Computed values

At the LDA level, a (10-10)-oriented film of ZnS (ca. 10 Å thick) shows a conduction band minimum below the vacuum level of 4.19 eV.